[r2SCAN ΔSCF on r2SCAN+rVV10 geometries] Pt(111)-(2×2)-O (θ = 1/4, fcc sites), O atom (in C8H10O2Ru; bonded to C; the lower in binding energy of 2 such) of the adsorbed product of the step Ru(dmbd)(CO)3 → Ru(dmbd)(CO)2* + CO* (dmbd = 2,3-dimethylbutadiene), coverage 0.94 per nm² (remark: not checked against measurements; the program warned about the relaxation's electronic state; the product may have lower forms): vacuum-referenced O 1s BE shift (WF of the adsorbate-free surface added) from O bound to C in Ru(DMBD)(CO)3 vapor = -2.30 eV, initial-state part of the O 1s shift (relative to O bonded to C in gaseous Ru(dmbd)(CO)3, after adding the adsorbate-free surface's work function) = 0.21 eV, final-state (screening) part of the O 1s shift (relative to O bonded to C in gaseous Ru(dmbd)(CO)3, after adding the adsorbate-free surface's work function) = -2.51 eV
[r2SCAN+rVV10] glassy SrTiO3, reaction Ti-O + H2 → Ti-H + H-O of one molecule with one Ti-O bond, at one 1.8 Å bond picked as typical, with the attacked Ti bonded to 4 O, and the leaving O to 1 Ti and 4 Sr at angles of 83°, 86°, 106° and 120° to the bond, in the product (remark: a learned potential made the glass; other bonds change too; reducing the cations instead may be far more favourable; the attacked bond doesn't fully break): interatomic distance from the attacked Ti center to the leaving-group O = 2.03 angstrom, distance between the attacked Ti and the attacking H of the molecule = 1.85 angstrom, H–H separation between the attacking and transferring atoms of the molecule = 3.37 angstrom, interatomic distance between the departing O and the migrating H = 0.99 angstrom